Simulation summary

| crystal | system | method | remark | energy of substitution [eV] |
|---|---|---|---|---|
| fluorite-type CoSi2 | Cr dopant on a Co site (Cr_{Co}), substituted fraction x = 1/8 | mBEEF | doubtful: it includes the strain energy of another functional's geometry | 2.41 |